Calculated properties

We ran HSE06 on r2SCAN+rVV10 geometries on a free-standing HfO2 slab (parent phase: monoclinic P21/c, orientation: (-101), cation layers: 8) (biaxial strain ε = +3%, bare surfaces) (remark: not checked against measurements; the k-mesh can miss a band edge) and found that its E_vac − E_VBM averaged over both surfaces is 7.23 eV, its average electron affinity (EA) of the top and bottom surfaces is 1.56 eV and its calculated electronic band gap (counting any surface states) is 5.67 eV.
When an unsupported (100) slab of rutile SnO2 (space group P42/mnm) containing 6 cation layers (biaxial strain ε = +2%, bare surfaces) is calculated with r2SCAN+rVV10 (remark: the same calculation in HSE06 missed its lab check; the k-mesh can miss a band edge), the mean bulk-based ionization potential (IP) of the top and bottom surfaces is 8.33 eV.